DFT results

SiTe<sub>2</sub> (silicon ditelluride) [I-42d, No. 122], +1.6% uniaxial deformation along [001]
functional: LDA
remark: doubtful: it relaxed to a cell whose proportions differ from the given one's by over 8%
volume per atom: 30.3 A^3/atom